DFT results

Formula  Space group  System  Method  E_vac − E_F [eV]
Hf₂Ni₃Si₄  Cmce  (001) surface, top layer Si, then Hf  r2SCAN meta-GGA  4.31